DFT results

tetragonal LaSbO₄ (I4₁/a) by hybrid DFT (HSE06) → bulk modulus B_0 121 GPa
tetragonal Cs₄Li₄Te₃S (I4mm) by DFT (PBEsol) → bulk modulus B_0 16 GPa
Be2SnSiP4 (I-4) by PET-OMat-S (machine-learned potential) → bulk modulus B_0 81 GPa
Ga4Se3S5 (P1) by PET-OMAD-S (machine-learned potential) → bulk modulus B_0 26 GPa